{"formula": "interfacial aluminum impurity on silicon lattice sites, TiSi(010) on Si(110)", "case": "1.59×10¹⁴ per cm²", "xc": "DFT (r2SCAN)", "remark": "the contact is strongly strained; the reference site may not be converged; an idealized interface; this method failed its lab check", "energy of segregation from the silicon interior to the interface [eV]": -1.38, "segregation energy E_seg from the TiSi interior [eV]": -1.34, "site energy inside TiSi with respect to that inside Si [eV]": -0.03}